Calculated properties

methylated amorphous SiO2 (a model of SiOCH), with 2.8 Si-CH3 and 1.4 OH per nm², carrying the product of Ru(chd)(CO)3 → Ru(chd)(CO)2* + CO, H2 adsorbed, 1.45 nm² cell | rev-vdW-DF2//r2SCAN+rVV10 (remark: not checked against measurements; one patch of a glass that a learned potential made; the slab may have a lower form) | energy of molecular adsorption, with negative values meaning bound -0.09 eV